Simulation summary

1. tetragonal ZnIn2SnSb4(211) (space group I-42m, No. 121): r2SCAN+rVV10 specific surface energy 0.6 J/m^2